r2SCAN+rVV10 run on orthorhombic AgCd2InS4 (Pmn2_1) finished: net magnetic moment μ = 0.0 μB per atom
DFT (r2SCAN) run on W2O5 (Cmmm) finished: net magnetic moment μ = 0.0 μB per atom
r2SCAN+U run on monoclinic SrMnF5 (C2/c) finished: net magnetic moment μ = 0.0 μB per atom
revTPSS run on D023 HfAl3 (I4/mmm) finished: net magnetic moment μ = 0.0 μB per atom
r2SCAN+rVV10 run on InMo3Te3 (P63/m) finished: net magnetic moment μ = 0.0 μB per atom
r2SCAN+rVV10 run on orthorhombic scandium sesquiselenide (Sc2Se3) (Fddd) finished: net magnetic moment μ = 0.0 μB per atom
r2SCAN0 run on triclinic barium zinc diphosphate (BaZnP2O7) (P-1) finished: net magnetic moment μ = 0.0 μB per atom
BEEF-vdW run on cubic LaMgNi4 (F-43m) finished: net magnetic moment μ = 0.0 μB per atom
DFT (r2SCAN) run on orthorhombic Mn2B3 (Cmcm) (remark: the magnetic order is undecided) finished: net magnetic moment μ = 0.0 μB per atom
hybrid DFT (HSE06) run on monoclinic Bi4Mn3ScO12 (C2) (remark: the magnetic order is undecided) finished: net magnetic moment μ = 0.6 μB per atom
DFT (r2SCAN) run on Ba4Sc3O10 (I4/mmm) (remark: the magnetic order is undecided) finished: net magnetic moment μ = 0.2 μB per atom
DFT (r2SCAN) run on hexagonal SrV2H6 (P6/mmm) finished: net magnetic moment μ = 0.0 μB per atom